compound; system; method; remark; final-state energy relative to the isolated neutral site and gas-phase H2S [eV]
an O vacancy near the interface of HfO2/SiO2 on Si0.75Ge0.25(001) strained to Si; 0.3 Å into the Si0.75Ge0.25 from interface 1, the upper (001) face of Si0.75Ge0.25 against SiO2, total charge 0, reaction: Si-Si + H2S → Si-SH + H-Si; RPBE; "one path at one site in one model; an end point may not be fully relaxed; the path dips below its end; not checked against measurements"; 1.39
ordinary near-interfacial Si-Si bond in atomistic model 3 of SiO2 on a Si(001) substrate; 1.6 Å into the Si from interface 1, total charge 0, reaction: Si-Si + H2S → Si-SH + H-Si; DFT-HSE06; "one path at one site in one model; an end point may not be fully relaxed; the products have a lower arrangement; not checked against measurements"; 2.08